Simulation summary

We ran PBEsol on Mo1 Ta6 W5 (Immm) and found that its density of states within about 0.4 eV of the Fermi level is 0.738 states/eV per atom. When S2 Te2 Y3 (P1̄) is calculated with LDA, the density of states within about 0.4 eV of the Fermi level is 0.261 states/eV per atom. When a substitutional Co impurity at the Ru site in B1 Ga2 Ru2 Y1 (P4/mmm) (substitution level 1/8) is calculated with HISS, the density of states within about 0.4 eV of the Fermi level is 0.222 states/eV per atom. We ran BEEF-vdW on a neutral native Ag interstitial in Ag3 Au12 Cu1 (P4/mmm) (simulation box of 32 atoms) and found that its density of states within about 0.4 eV of the Fermi level is 0.267 states/eV per atom. When a substitutional Hf impurity at the Au site in purple plague (AuAl₂) (Fm3̄m) (substitution level 1/16) is calculated with BEEF-vdW (remark: doubtful), the density of states within about 0.4 eV of the Fermi level is 0.314 states/eV per atom. We ran SG4 on a substitutional I impurity at the Te site (site 1 of 2) in As3 Sc8 Si1 Te4 (R3̄m) (substitution level 1/8) and found that its density of states within about 0.4 eV of the Fermi level is 0.439 states/eV per atom. When Lu substituting for Ba in cubic BaFeO3 (Pm-3m) (1 in 8) is calculated with r2SCAN, the density of states within about 0.4 eV of the Fermi level is 0.195 states/eV per atom, the net spin moment of the cell is 31.97 μB and the largest spin moment on one atom is 3.439 μB. We ran r2SCAN+SOC on Pb substituting for Sn in TiPt6Sn (P4/mmm) (1 in 4) and found that its density of states within about 0.4 eV of the Fermi level is 0.404 states/eV per atom. We ran HISS on a neutral Zn-on-V antisite in VZn7 (Fm-3m) (32-atom cell) and found that its density of states within about 0.4 eV of the Fermi level is 0.253 states/eV per atom, its spin polarisation near the Fermi level is -15.85 % and its largest spin moment on one atom is 2.755 μB. We ran LDA on Al (I4/mmm) and found that its density of states within about 0.4 eV of the Fermi level is 0.395 states/eV per atom. When a neutral vacant Ru site (5-fold site) in La1 Ru2 Sb2 (P4/nmm) (simulation box of 30 atoms) is calculated with PBEsol, the density of states within about 0.4 eV of the Fermi level is 0.636 states/eV per atom. We ran LDA on Sb substituting for Zr in ZrTiTe4 (P2/m) (1 in 4) and found that its density of states within about 0.4 eV of the Fermi level is 0.400 states/eV per atom. We ran SG4 on a substitutional Mn impurity at the Ti site (site 1 of 4) in Mo3 Ti5 (Pmm2) (substitution level 1/20) and found that its density of states within about 0.4 eV of the Fermi level is 1.393 states/eV per atom. We ran HSE06 on a substitutional vanadium impurity at the Nb site in C3 Mo2 Nb1 W3 (P3m1) (substitution level 1/4) and found that its density of states within about 0.4 eV of the Fermi level is 0.352 states/eV per atom. When Au4 Nb1 Ta2 Zr3 (Amm2) is calculated with HSE12, the density of states within about 0.4 eV of the Fermi level is 0.553 states/eV per atom and the energy of mixing from Nb2TaAu2 and Zr2TaAu2 in the I4/mmm structure is -0.154 meV/atom. We ran BEEF-vdW on neutral C in an interstitial position in Ga2 La1 Rh3 (P6/mmm) (simulation box of 36 atoms) and found that its density of states within about 0.4 eV of the Fermi level is 0.465 states/eV per atom. When a neutral vacant Co site in Ba2 Co1 S6 U1 (Fm3̄m) (simulation box of 40 atoms) is calculated with r2SCAN (remark: doubtful: the run may have ended in a false, metastable or unconverged electronic or spin state), the density of states within about 0.4 eV of the Fermi level is 0.536 states/eV per atom, the spin polarisation near the Fermi level is 20.27 %, the net spin moment of the cell is 0.731 μB and the largest spin moment on one atom is 0.248 μB. When a substitutional C impurity at the B site (6-fold site) in B3 Ir1 (P6₃/mmc) (substitution level 1/54) is calculated with r2SCAN+D3(BJ), the density of states within about 0.4 eV of the Fermi level is 0.380 states/eV per atom. We ran LDA on neutral In on the Al site (next to 11 Al and 1 In) in Al8 In1 (I4/mmm) (simulation box of 27 atoms) (remark: doubtful) and found that its density of states within about 0.4 eV of the Fermi level is 0.433 states/eV per atom. When a substitutional Pd impurity at the Rh site in Mg1 Rh1 Sc1 Zn1 (F4̄3m) (substitution level 1/8) is calculated with LDA, the density of states within about 0.4 eV of the Fermi level is 0.613 states/eV per atom. When As3 Bi1 Nb4 Sc4 (Amm2) is calculated with r2SCAN-L, the density of states within about 0.4 eV of the Fermi level is 0.692 states/eV per atom. We ran PBEsol on Ga5 Pd1 Sc1 (P4/mmm) and found that its density of states within about 0.4 eV of the Fermi level is 0.340 states/eV per atom. We ran HSE06 on WNi7 (P-6m2) and found that its density of states within about 0.4 eV of the Fermi level is 0.561 states/eV per atom. When a neutral native Ag interstitial in Ag4 Ca1 Pd2 (I4/mmm) (simulation box of 28 atoms) is calculated with LDA, the density of states within about 0.4 eV of the Fermi level is 0.353 states/eV per atom.